Relaxed structures from a DFT study of interstitial C near the interface of Al2O3 on 4H-SiC(0001)

They can include metastable forms and reference structures, such as a clean host or a free molecule. Learned potentials proposed many of the starting structures, and made any amorphous part.

A periodic cell (Al50C76H4O81Si75, charge -2), relaxed in r2SCAN:
286
Lattice="11.0974 0 0 -0.4268 11.0892 0 0.2194 0.2714 24.2736" pbc="T T T"
C 8.172 0.781 0.122
C 10.319 3.063 0.225
C 7.307 3.729 0.22
C 4.274 4.41 0.164
C 6.484 6.638 0.22
C 0.446 8.178 0.221
C 8.689 8.894 0.229
C 5.587 9.614 0.157
C 0.053 0.075 0.284
C 5.168 1.492 0.308
C 3.432 7.487 0.256
C 2.583 10.449 0.266
C 2.203 2.314 0.375
C 1.29 5.216 0.387
C 9.455 5.959 0.432
Si 6.476 0.24 0.812
Si 8.597 2.504 0.803
Si 5.597 3.244 0.849
Si 4.737 6.161 0.773
Si 6.9 8.391 0.78
Si 0.45 1.82 0.892
Si 7.721 5.436 0.922
Si 1.718 6.995 0.891
Si 3.923 9.193 0.886
Si 0.87 9.88 0.889
Si 8.997 10.661 0.854
Si 3.484 1.043 0.978
Si 2.634 4.03 1.011
Si 9.912 7.68 1.001
Si 10.702 4.724 1.066
C 6.463 0.275 2.726
C 8.592 2.504 2.729
C 5.596 3.237 2.745
C 4.726 6.164 2.673
C 6.916 8.435 2.668
C 3.889 9.205 2.732
C 9.018 10.652 2.748
C 3.458 1.041 2.819
C 0.479 1.787 2.779
C 2.608 4.001 2.846
C 7.726 5.456 2.801
C 1.762 6.954 2.787
C 9.883 7.688 2.842
C 0.905 9.909 2.769
C 10.714 4.725 2.89
Si 1.744 0.537 3.417
Si 9.86 1.282 3.395
Si 6.88 1.998 3.369
Si 3.903 2.768 3.435
Si 8.988 4.221 3.443
Si 6.01 4.972 3.411
Si 3.059 5.742 3.441
Si 8.141 7.198 3.433
Si 5.167 7.859 3.407
Si 2.209 8.681 3.435
Si 10.293 9.423 3.419
Si 7.306 10.126 3.368
Si 4.329 10.88 3.404
Si 0.906 3.491 3.466
Si 0.072 6.467 3.471
C 5.849 7.526 5.113
C 4.391 7.904 5.131
C 1.735 0.55 5.311
C 9.862 1.282 5.297
C 6.882 1.962 5.278
C 3.885 2.745 5.317
C 0.888 3.47 5.34
C 9.007 4.213 5.325
C 6.024 4.861 5.29
C 3.021 5.626 5.312
C 0.116 6.436 5.343
C 8.334 7.147 5.315
C 2.019 8.726 5.318
C 10.251 9.437 5.311
C 7.316 10.145 5.281
C 4.292 10.919 5.302
Si 6.442 0.251 5.91
Si 3.449 1.045 5.924
Si 0.46 1.768 5.937
Si 8.569 2.497 5.92
Si 5.612 3.198 5.912
Si 2.599 3.962 5.933
Si 10.72 4.724 5.939
Si 7.712 5.466 5.907
Si 4.764 6.218 5.867
Si 1.823 6.943 5.927
Si 9.956 7.675 5.935
Si 7.096 8.395 5.943
Si 0.825 9.935 5.941
Si 8.99 10.66 5.918
Si 3.696 9.256 5.953
C 6.442 0.287 7.804
C 3.454 1.045 7.82
C 0.475 1.774 7.831
C 8.571 2.51 7.82
C 5.61 3.249 7.811
C 2.615 3.99 7.828
C 10.722 4.731 7.831
C 7.741 5.48 7.804
C 4.762 6.232 7.793
C 1.776 6.95 7.828
C 9.892 7.706 7.824
C 6.906 8.442 7.831
C 3.868 9.203 7.848
C 0.894 9.917 7.839
C 9.007 10.661 7.816
Si 8.135 0.783 8.438
Si 5.171 1.531 8.425
Si 10.281 3.002 8.437
Si 7.309 3.774 8.442
Si 4.335 4.504 8.412
Si 1.341 5.226 8.448
Si 9.444 5.985 8.438
Si 6.465 6.707 8.428
Si 3.481 7.451 8.425
Si 5.598 9.657 8.444
Si 2.189 2.277 8.451
Si 0.493 8.177 8.456
Si 8.598 8.932 8.457
Si 2.598 10.425 8.475
Si 10.716 11.137 8.45
C 8.116 0.781 10.345
C 5.174 1.548 10.307
C 10.27 2.99 10.328
C 4.332 4.491 10.326
C 9.462 6.003 10.321
C 6.475 6.702 10.341
C 8.586 8.94 10.34
C 10.722 11.125 10.34
C 2.196 2.283 10.371
C 7.324 3.796 10.37
C 1.334 5.21 10.364
C 3.463 7.444 10.35
C 0.494 8.168 10.364
C 5.587 9.65 10.372
C 2.603 10.433 10.386
Si 0.473 1.769 10.914
Si 8.551 2.504 10.895
Si 5.623 3.27 10.911
Si 2.631 4.01 10.939
Si 10.698 4.733 10.942
Si 4.77 6.221 10.936
Si 8.995 10.659 10.919
Si 6.401 0.29 10.982
Si 3.486 1.072 10.969
Si 7.791 5.539 11.029
Si 1.764 6.922 10.963
Si 9.868 7.722 10.969
Si 6.878 8.417 10.998
Si 3.877 9.162 10.957
Si 0.903 9.891 10.965
H 0.498 1.724 12.391
H 4.731 6.185 12.432
O 10.603 4.679 12.531
O 6.176 0.344 12.62
O 8.428 2.449 12.566
O 5.615 3.206 12.594
O 2.783 4.029 12.63
O 1.84 6.874 12.638
O 9.754 7.896 12.633
O 6.915 8.276 12.603
O 3.743 9.252 12.622
O 0.876 9.702 12.619
O 9.064 10.743 12.559
O 3.635 1.169 12.656
O 8.027 5.683 12.675
Al 4.241 10.83 13.472
Al 4.028 2.928 13.551
Al 9.342 4.15 13.639
Al 8.124 7.431 13.558
Al 9.557 1.074 13.745
Al 2.014 8.502 13.671
Al 10.159 9.454 13.691
Al 6.904 2.381 13.751
Al 2.551 5.448 13.913
O 10.31 2.653 14.135
O 10.466 11.146 14.423
O 7.956 1.047 14.613
O 5.143 1.984 14.648
O 7.733 3.787 14.598
O 8.696 8.919 14.625
O 2.713 10.158 14.607
O 3.935 4.42 14.73
O 2.877 7.107 14.734
O 0.469 8.785 14.786
O 2.016 1.692 14.891
Al 1.083 11.064 14.867
Al 0.695 2.826 15.045
O 1.265 4.574 14.956
O 9.759 5.261 15.044
O 5.147 10.479 15.139
O 7.611 6.833 15.239
Al 7.941 5.153 15.73
Al 6.679 11.199 15.782
Al 0.135 5.514 15.972
Al 3.82 9.632 16.07
Al 4.731 1.4 16.247
Al 8.135 8.396 16.224
Al 4.435 4.416 16.417
Al 2.837 7.182 16.49
O 10.944 2.418 16.627
O 0.971 6.91 16.628
Al 0.363 8.636 16.612
O 0.577 10.689 16.618
O 6.223 4.401 16.765
O 4.53 8.015 16.828
O 6.389 1.397 16.899
O 2.314 8.902 16.859
O 7.356 10.025 16.896
O 3.464 11.141 17.024
O 4.043 2.797 17.138
O 9.691 8.466 17.158
O 8.886 5.091 17.315
O 3.247 5.552 17.269
Al 0.22 0.966 17.546
O 0.341 4.725 17.631
Al 6.833 2.964 17.703
Al 10.028 3.594 17.748
O 7.275 7.454 17.715
Al 1.912 10.465 17.857
O 8.516 2.654 18.085
Al 5.614 7.787 18.224
O 1.833 1.126 18.358
Al 1.871 5.189 18.417
Al 8.637 6.5 18.364
O 9.632 11.253 18.512
Al 3.27 2.133 18.583
O 0.577 9.071 18.605
Al 7.114 10.322 18.684
O 5.528 9.5 18.879
Al 9.896 9.095 18.994
O 10.622 2.64 19.224
O 2.367 3.575 19.201
Al 9.136 1.481 19.395
O 6.145 3.474 19.364
O 9.823 7.247 19.427
O 2.667 10.04 19.368
O 7.364 0.824 19.539
O 4.595 1.198 19.469
O 5.346 6.474 19.533
O 8.168 9.291 19.599
O 1.684 6.449 19.686
Al 4.294 10.476 19.683
O 8.124 5.52 19.759
Al 1.773 8.428 19.833
Al 6.462 5.133 19.958
Al 0.997 2.854 20.112
Al 5.898 2.064 20.468
O 3.393 8.157 20.57
Al 9.428 6.285 20.929
O 10.199 9.754 20.862
O 1.504 1.378 21.015
Al 4.409 6.918 21.108
O 9.608 1.191 21.191
O 0.667 4.189 21.189
Al 1.505 5.811 21.441
Al 8.543 9.194 21.401
O 4.526 10.333 21.437
Al 11.141 0.278 21.482
O 1.353 9.055 21.522
O 4.403 2.561 21.593
O 3.413 5.469 21.594
O 11.018 6.831 21.738
O 8.286 7.406 21.708
O 7.195 2.346 21.788
O 6.45 5.156 21.785
O 5.742 7.895 21.851
O 9.244 4.69 22.011
Al 3.02 9.338 22.044
O 7.294 10.37 21.952
Al 2.955 1.446 22.122
Al 8.264 0.955 22.391
Al 7.651 3.962 22.537
Al 5.778 9.613 22.485
Al 3.922 4.062 22.627
Al 6.891 6.797 22.581
Al 0.031 8.47 22.585
Al 10.839 4.207 22.751
O 2.717 10.96 22.991
O 0.378 0.395 23.129
O 3.503 7.993 23.081
O 9.426 9.153 23.078
O 2.579 2.821 23.165
O 1.229 5.26 23.223
H 5.361 1.745 23.488
H 9.717 6.277 23.618

A periodic cell (Al50C76H4O81Si75, charge -2), relaxed in r2SCAN:
286
Lattice="11.0974 0 0 -0.4268 11.0892 0 0.2194 0.2714 24.2736" pbc="T T T"
C 8.164 0.787 0.124
C 5.583 9.619 0.141
C 10.31 3.072 0.227
C 7.301 3.732 0.223
C 4.27 4.415 0.159
C 6.483 6.638 0.211
C 3.424 7.486 0.203
C 0.434 8.186 0.219
C 8.682 8.899 0.233
C 2.562 10.464 0.207
C 0.037 0.086 0.287
C 5.162 1.499 0.307
C 2.196 2.327 0.373
C 1.284 5.224 0.385
C 9.449 5.964 0.434
Si 4.733 6.166 0.748
Si 6.466 0.243 0.808
Si 8.59 2.507 0.805
Si 6.894 8.388 0.77
Si 3.884 9.215 0.797
Si 0.443 1.832 0.893
Si 5.593 3.251 0.854
Si 7.716 5.438 0.924
Si 1.713 7.004 0.872
Si 0.86 9.891 0.877
Si 8.984 10.666 0.863
Si 3.474 1.05 0.964
Si 2.633 4.044 1.012
Si 9.903 7.684 1.005
Si 10.697 4.731 1.066
C 3.795 9.265 2.601
C 6.449 0.271 2.723
C 8.587 2.502 2.733
C 4.735 6.206 2.651
C 6.91 8.42 2.662
C 3.445 1.064 2.808
C 0.471 1.802 2.783
C 5.596 3.253 2.752
C 7.73 5.451 2.805
C 1.757 6.966 2.772
C 9.873 7.689 2.848
C 0.877 9.928 2.764
C 8.991 10.648 2.76
C 2.616 4.035 2.855
C 10.714 4.732 2.891
Si 5.125 7.984 3.262
Si 1.738 0.552 3.41
Si 9.851 1.278 3.396
Si 6.874 1.995 3.368
Si 3.904 2.785 3.43
Si 8.993 4.215 3.443
Si 6.015 5.003 3.419
Si 3.083 5.791 3.422
Si 8.127 7.184 3.443
Si 2.193 8.701 3.391
Si 10.276 9.427 3.417
Si 7.269 10.108 3.381
Si 4.313 10.875 3.388
Si 0.914 3.509 3.464
Si 0.072 6.475 3.463
C 4.725 8.355 4.901
C 5.74 7.385 5.228
C 1.731 0.563 5.307
C 9.864 1.262 5.301
C 6.9 1.923 5.28
C 3.895 2.792 5.319
C 0.93 3.497 5.342
C 9.046 4.186 5.328
C 6.107 4.786 5.307
C 3.121 5.746 5.32
C 0.145 6.438 5.34
C 8.354 7.11 5.323
C 2.06 8.741 5.299
C 10.262 9.424 5.311
C 7.291 10.066 5.289
C 4.249 11.008 5.291
Si 6.429 0.213 5.897
Si 3.428 1.097 5.925
Si 0.468 1.776 5.935
Si 8.581 2.473 5.924
Si 5.641 3.148 5.928
Si 2.641 4.025 5.935
Si 10.748 4.723 5.943
Si 7.773 5.423 5.925
Si 1.835 6.979 5.929
Si 9.969 7.667 5.94
Si 3.724 9.325 5.903
Si 0.837 9.939 5.933
Si 8.98 10.625 5.918
Si 4.885 6.03 5.958
Si 7.062 8.296 5.95
C 6.444 0.259 7.8
C 3.456 1.039 7.822
C 0.48 1.766 7.83
C 8.578 2.49 7.825
C 5.62 3.22 7.829
C 2.627 3.988 7.833
C 10.735 4.72 7.836
C 7.758 5.454 7.821
C 1.785 6.943 7.83
C 9.903 7.69 7.829
C 6.915 8.404 7.846
C 3.884 9.168 7.812
C 0.903 9.905 7.831
C 9.009 10.639 7.816
C 4.771 6.169 7.855
Si 8.137 0.76 8.437
Si 5.178 1.502 8.433
Si 10.287 2.988 8.441
Si 9.459 5.97 8.45
Si 3.492 7.427 8.433
Si 5.609 9.625 8.437
Si 10.72 11.124 8.443
Si 2.191 2.267 8.453
Si 7.321 3.747 8.457
Si 4.34 4.458 8.46
Si 1.349 5.217 8.455
Si 6.482 6.676 8.463
Si 0.501 8.168 8.46
Si 8.604 8.911 8.461
Si 2.61 10.404 8.458
C 8.119 0.76 10.345
C 5.181 1.523 10.314
C 10.275 2.975 10.333
C 9.472 5.987 10.332
C 8.594 8.92 10.345
C 10.728 11.108 10.335
C 2.199 2.267 10.374
C 7.33 3.774 10.384
C 4.337 4.457 10.361
C 1.344 5.195 10.37
C 6.485 6.673 10.366
C 3.474 7.424 10.354
C 0.503 8.153 10.366
C 5.593 9.624 10.369
C 2.614 10.412 10.373
Si 0.477 1.75 10.914
Si 8.557 2.481 10.902
Si 5.63 3.241 10.93
Si 10.708 4.717 10.949
Si 9.001 10.641 10.919
Si 6.406 0.263 10.985
Si 3.491 1.052 10.969
Si 2.631 3.988 10.957
Si 7.805 5.515 11.044
Si 4.775 6.196 10.952
Si 1.772 6.908 10.968
Si 9.876 7.708 10.977
Si 6.886 8.397 11.005
Si 3.884 9.144 10.959
Si 0.912 9.877 10.96
H 0.501 1.704 12.392
H 4.727 6.171 12.448
O 10.619 4.67 12.538
O 6.177 0.31 12.621
O 8.43 2.425 12.571
O 5.619 3.183 12.611
O 2.773 4.01 12.646
O 1.848 6.864 12.642
O 9.763 7.887 12.64
O 6.923 8.259 12.61
O 3.74 9.237 12.624
O 0.885 9.694 12.615
O 9.07 10.733 12.559
O 3.635 1.149 12.654
O 8.049 5.659 12.69
Al 4.244 10.815 13.478
Al 4.017 2.909 13.565
Al 9.345 4.162 13.645
Al 8.135 7.426 13.57
Al 9.556 1.075 13.743
Al 2.019 8.499 13.674
Al 10.163 9.454 13.695
Al 6.91 2.378 13.766
Al 2.553 5.443 13.921
O 10.309 2.655 14.135
O 10.472 11.149 14.417
O 7.956 1.042 14.618
O 7.738 3.784 14.606
O 8.701 8.915 14.629
O 2.716 10.157 14.609
O 5.137 1.967 14.655
O 3.935 4.414 14.735
O 2.877 7.106 14.74
O 0.473 8.786 14.788
O 2.022 1.702 14.882
Al 1.089 11.07 14.866
Al 0.695 2.831 15.043
O 1.264 4.579 14.962
O 9.759 5.268 15.049
O 5.151 10.462 15.141
O 7.608 6.833 15.244
Al 7.934 5.153 15.736
Al 6.673 11.197 15.786
Al 0.135 5.521 15.977
Al 3.822 9.631 16.078
Al 8.13 8.4 16.229
Al 4.725 1.406 16.261
Al 4.432 4.422 16.422
Al 2.837 7.187 16.497
O 10.944 2.427 16.623
O 0.972 6.916 16.633
Al 0.362 8.642 16.616
O 0.577 10.698 16.614
O 6.221 4.404 16.763
O 4.527 8.015 16.836
O 6.385 1.399 16.902
O 2.314 8.908 16.869
O 7.356 10.029 16.899
O 3.463 11.142 17.027
O 4.04 2.805 17.146
O 9.687 8.472 17.158
O 8.881 5.098 17.317
O 3.243 5.557 17.274
Al 0.216 0.975 17.542
O 0.336 4.733 17.634
Al 6.826 2.967 17.706
Al 10.021 3.603 17.743
O 7.266 7.46 17.72
Al 1.907 10.479 17.858
O 8.51 2.659 18.073
Al 5.605 7.791 18.24
O 1.829 1.143 18.348
Al 1.864 5.201 18.421
Al 8.626 6.504 18.368
O 9.63 11.264 18.51
Al 3.262 2.148 18.592
O 0.571 9.077 18.599
Al 7.108 10.331 18.685
O 5.521 9.513 18.877
Al 9.892 9.098 18.992
O 10.607 2.656 19.218
O 2.357 3.589 19.206
Al 9.128 1.492 19.389
O 6.139 3.483 19.364
O 9.816 7.25 19.427
O 2.64 10.079 19.387
O 7.358 0.835 19.533
O 4.588 1.208 19.47
O 5.337 6.484 19.547
O 8.166 9.301 19.598
O 1.675 6.462 19.689
Al 4.282 10.482 19.683
O 8.113 5.523 19.76
Al 1.769 8.43 19.82
Al 6.449 5.142 19.964
Al 0.977 2.875 20.108
Al 5.89 2.073 20.468
O 3.411 8.187 20.519
Al 9.417 6.286 20.929
O 10.198 9.766 20.868
O 1.478 1.401 21.009
Al 4.386 6.947 21.135
O 9.596 1.209 21.182
O 0.649 4.206 21.186
Al 1.49 5.823 21.445
Al 8.541 9.202 21.4
O 4.527 10.346 21.438
Al 11.125 0.298 21.48
O 1.347 9.021 21.511
O 4.389 2.583 21.584
O 3.397 5.483 21.594
O 10.999 6.829 21.744
O 8.28 7.414 21.7
O 7.182 2.352 21.791
O 6.441 5.162 21.79
O 5.743 7.911 21.851
O 7.298 10.385 21.942
O 9.23 4.694 22.013
Al 3.008 9.359 22.012
Al 2.937 1.48 22.099
Al 8.261 0.967 22.392
Al 7.639 3.966 22.541
Al 5.786 9.628 22.472
Al 3.911 4.078 22.625
Al 6.889 6.804 22.574
Al 0.019 8.47 22.582
Al 10.826 4.217 22.752
O 2.658 10.986 22.931
O 3.478 7.968 23.017
O 0.324 0.414 23.131
O 9.413 9.153 23.082
O 2.564 2.842 23.161
O 1.219 5.266 23.224
H 5.36 1.757 23.486
H 9.709 6.283 23.62

A periodic cell (Al50C76H4O81Si75, charge -2), relaxed in r2SCAN:
286
Lattice="11.0974 0 0 -0.4268 11.0892 0 0.2194 0.2714 24.2736" pbc="T T T"
C 4.268 4.343 0.041
C 8.174 0.781 0.128
C 10.319 3.059 0.23
C 7.302 3.728 0.221
C 6.502 6.655 0.168
C 3.438 7.482 0.195
C 0.442 8.177 0.214
C 5.587 9.615 0.165
C 0.059 0.07 0.291
C 5.171 1.479 0.312
C 8.682 8.897 0.255
C 2.583 10.442 0.28
C 2.199 2.314 0.374
C 1.297 5.209 0.385
C 9.457 5.956 0.428
Si 4.726 6.101 0.589
Si 6.479 0.242 0.819
Si 8.595 2.509 0.808
Si 5.586 3.243 0.847
Si 6.886 8.386 0.781
Si 0.453 1.82 0.899
Si 7.709 5.44 0.901
Si 1.73 6.985 0.867
Si 3.932 9.174 0.885
Si 0.872 9.87 0.893
Si 9.002 10.666 0.857
Si 3.483 1.05 0.977
Si 2.663 4.039 1.012
Si 9.911 7.675 0.999
Si 10.707 4.723 1.065
C 4.594 5.711 2.309
C 6.481 0.27 2.735
C 8.591 2.508 2.737
C 6.948 8.486 2.697
C 3.449 1.055 2.821
C 0.467 1.77 2.787
C 5.603 3.175 2.76
C 7.698 5.472 2.778
C 1.771 6.955 2.762
C 3.887 9.263 2.752
C 0.921 9.898 2.784
C 9.043 10.667 2.756
C 2.555 3.949 2.863
C 10.703 4.724 2.892
C 9.874 7.688 2.85
Si 1.747 0.538 3.42
Si 9.864 1.293 3.402
Si 6.884 1.994 3.377
Si 3.894 2.774 3.44
Si 8.967 4.236 3.433
Si 5.963 4.97 3.352
Si 3.069 5.714 3.387
Si 8.124 7.195 3.416
Si 2.222 8.664 3.418
Si 10.305 9.422 3.422
Si 7.352 10.172 3.38
Si 4.328 10.94 3.407
Si 0.887 3.471 3.473
Si 0.074 6.465 3.459
C 4.818 6.567 3.526
Si 5.26 8.223 3.514
C 1.755 0.542 5.316
C 9.87 1.293 5.307
C 6.886 2.005 5.29
C 3.891 2.77 5.335
C 9.005 4.237 5.323
C 6.052 4.906 5.293
C 2.963 5.682 5.321
C 0.047 6.466 5.34
C 8.136 7.205 5.317
C 2.206 8.674 5.321
C 10.301 9.427 5.315
C 7.337 10.171 5.293
C 4.315 10.932 5.308
C 0.892 3.484 5.351
C 5.219 8.122 5.408
Si 4.752 6.256 5.575
Si 6.462 0.296 5.919
Si 3.463 1.057 5.936
Si 0.475 1.771 5.946
Si 8.575 2.516 5.929
Si 5.613 3.248 5.938
Si 10.714 4.731 5.944
Si 7.703 5.461 5.924
Si 1.769 6.936 5.947
Si 9.855 7.695 5.93
Si 0.917 9.9 5.936
Si 9.023 10.663 5.93
Si 2.603 3.999 5.957
Si 6.904 8.473 5.984
Si 3.895 9.224 5.985
C 6.446 0.293 7.817
C 3.46 1.043 7.83
C 0.482 1.773 7.838
C 8.574 2.518 7.827
C 5.608 3.257 7.831
C 2.614 3.993 7.846
C 10.717 4.736 7.837
C 7.736 5.486 7.817
C 4.752 6.233 7.766
C 1.761 6.953 7.841
C 9.868 7.707 7.819
C 0.91 9.904 7.832
C 9.014 10.659 7.824
C 6.895 8.447 7.863
C 3.879 9.196 7.871
Si 8.141 0.789 8.446
Si 5.174 1.54 8.44
Si 10.285 3.003 8.443
Si 4.336 4.529 8.413
Si 9.435 5.986 8.449
Si 6.434 6.702 8.439
Si 3.489 7.433 8.436
Si 10.726 11.133 8.447
Si 2.195 2.279 8.462
Si 7.308 3.779 8.455
Si 1.336 5.226 8.459
Si 0.481 8.174 8.458
Si 8.589 8.931 8.468
Si 5.599 9.663 8.483
Si 2.605 10.418 8.48
C 5.174 1.549 10.319
C 10.272 2.99 10.332
C 4.329 4.492 10.337
C 9.459 6.004 10.33
C 8.582 8.94 10.348
C 10.726 11.121 10.337
C 8.119 0.783 10.351
C 2.196 2.282 10.38
C 7.323 3.797 10.381
C 1.331 5.21 10.373
C 6.469 6.702 10.356
C 3.458 7.445 10.363
C 0.485 8.168 10.364
C 5.587 9.658 10.398
C 2.604 10.431 10.39
Si 0.474 1.766 10.917
Si 8.553 2.506 10.901
Si 5.618 3.274 10.92
Si 2.631 4.01 10.946
Si 10.697 4.733 10.949
Si 4.763 6.219 10.95
Si 8.997 10.659 10.922
Si 6.404 0.298 10.997
Si 3.486 1.07 10.977
Si 7.787 5.54 11.038
Si 1.759 6.923 10.969
Si 9.863 7.723 10.977
Si 6.875 8.416 11.011
Si 3.874 9.162 10.97
Si 0.903 9.888 10.967
H 0.492 1.716 12.394
H 4.722 6.187 12.447
O 10.6 4.677 12.537
O 6.182 0.362 12.636
O 8.43 2.447 12.571
O 5.611 3.206 12.603
O 2.777 4.028 12.639
O 1.832 6.876 12.645
O 9.753 7.896 12.639
O 6.914 8.277 12.616
O 3.743 9.257 12.633
O 0.875 9.698 12.62
O 9.068 10.744 12.562
O 3.632 1.165 12.662
O 8.026 5.683 12.683
Al 4.242 10.837 13.483
Al 4.022 2.928 13.559
Al 9.338 4.147 13.644
Al 8.124 7.429 13.566
Al 2.01 8.502 13.678
Al 10.159 9.454 13.697
Al 9.558 1.074 13.75
Al 6.9 2.37 13.751
Al 2.548 5.448 13.919
O 10.31 2.653 14.139
O 10.468 11.146 14.425
O 7.958 1.044 14.617
O 7.728 3.781 14.601
O 8.696 8.919 14.628
O 2.709 10.159 14.614
O 5.134 1.975 14.651
O 3.932 4.42 14.735
O 2.873 7.107 14.739
O 0.467 8.783 14.79
O 2.016 1.698 14.893
Al 1.084 11.069 14.873
O 1.261 4.576 14.962
O 9.754 5.263 15.042
Al 0.693 2.829 15.05
O 5.147 10.472 15.142
O 7.607 6.832 15.244
Al 7.934 5.15 15.729
Al 6.677 11.197 15.784
Al 0.128 5.515 15.975
Al 3.818 9.628 16.073
Al 8.132 8.397 16.226
Al 4.728 1.401 16.254
Al 4.432 4.418 16.421
Al 2.832 7.181 16.495
O 10.939 2.417 16.629
O 0.966 6.91 16.631
Al 0.36 8.637 16.615
O 0.574 10.693 16.62
O 6.221 4.401 16.768
O 4.527 8.011 16.827
O 6.388 1.396 16.899
O 2.312 8.901 16.868
O 7.358 10.027 16.897
O 3.461 11.138 17.023
O 4.039 2.8 17.139
O 9.688 8.469 17.157
O 8.884 5.086 17.309
O 3.241 5.552 17.273
Al 0.217 0.968 17.551
O 0.335 4.723 17.633
Al 6.829 2.961 17.705
O 7.276 7.455 17.717
Al 10.022 3.592 17.75
Al 1.908 10.472 17.858
O 8.512 2.65 18.087
Al 5.612 7.783 18.222
O 1.832 1.135 18.355
Al 1.864 5.187 18.419
Al 8.637 6.495 18.358
O 9.635 11.252 18.523
Al 3.27 2.137 18.585
O 0.57 9.075 18.603
Al 7.112 10.323 18.682
O 5.527 9.499 18.87
Al 9.891 9.087 18.992
O 10.615 2.638 19.227
O 2.362 3.575 19.205
O 4.607 1.194 19.436
Al 9.131 1.479 19.4
O 6.14 3.469 19.365
O 9.828 7.241 19.414
O 2.652 10.06 19.377
O 7.362 0.822 19.541
O 5.349 6.467 19.523
O 8.17 9.299 19.6
O 8.132 5.508 19.747
O 1.669 6.451 19.68
Al 4.291 10.477 19.664
Al 1.767 8.421 19.818
Al 6.468 5.128 19.951
Al 0.992 2.847 20.112
Al 5.89 2.05 20.461
O 3.401 8.161 20.523
Al 9.434 6.279 20.918
O 10.193 9.739 20.892
O 1.485 1.358 21.01
Al 4.398 6.917 21.09
O 9.597 1.186 21.201
O 0.661 4.185 21.186
Al 1.494 5.812 21.437
Al 8.528 9.2 21.404
O 4.521 10.345 21.421
Al 11.127 0.274 21.489
O 1.35 9.05 21.502
O 4.361 2.515 21.565
O 3.396 5.466 21.566
O 11.014 6.833 21.736
O 8.294 7.413 21.668
O 7.177 2.344 21.79
O 6.464 5.165 21.769
O 5.736 7.897 21.828
O 9.242 4.688 22.011
Al 3.012 9.356 22
O 7.275 10.372 21.955
Al 2.926 1.412 22.13
Al 8.246 0.956 22.397
Al 7.639 3.965 22.538
Al 6.907 6.809 22.541
Al 5.759 9.608 22.483
Al 3.869 4.013 22.572
Al 0.016 8.486 22.57
Al 10.837 4.203 22.754
O 3.492 8.034 23.034
O 2.731 10.938 23.011
O 0.401 0.361 23.134
O 9.392 9.146 23.098
O 2.53 2.787 23.153
O 1.232 5.252 23.219
H 5.36 1.73 23.492
H 9.732 6.282 23.615
